Computed values

Q: What does transition-state theory on ωB97M-V//r²SCAN+rVV10 give for the reaction O-H* + AlCl3 → O-AlCl2* + HCl at a full inhibitor layer of (dimethylamino)trimethylsilane (bound by SiMe3(NMe2) + H* → SiC3H9* + C2H7N; 0.7 per nm²) on methylated amorphous SiO<sub>2</sub> as a model for SiOCH, with 2.8 Si–CH<sub>3</sub> nm⁻² and 1.4 OH nm⁻² (1.45 nm² surface unit cell, gas-phase pressure of 10 Pa) (remark: not checked against measurements; from a constrained structure, not a true saddle; one patch of a glass that a learned potential made; the slab may have a lower form; with estimated vibrations)?
A: The log10(r<sub>net</sub> / s⁻¹) per site at 150 °C, competing reactions neglected is -8.4, the log10(r<sub>net</sub> / s⁻¹) per site at 250 °C, competing reactions neglected is -6.2 and the log10(r<sub>net</sub> / s⁻¹) per site at 350 °C, competing reactions neglected is -5.2.